Within r²SCAN, the (100) surface of SrNi2Si (space group Pmmn, orthorhombic) (6.0 Å film) is found to have an average nearest-neighbor distance of 2.434 angstrom, an extent of the slab's atomic coordinates along the surface normal of 4.585 angstrom and a shortest interatomic distance d_min of 2.243 angstrom.

The (110) surface of RhCo4 (space group I4/mmm, tetragonal) (7.2 Å film) was studied in PBEsol, where its average nearest-neighbor distance equals 2.385 angstrom, its extent of the slab's atomic coordinates along the surface normal equals 5.606 angstrom and its shortest interatomic distance d_min equals 2.344 angstrom.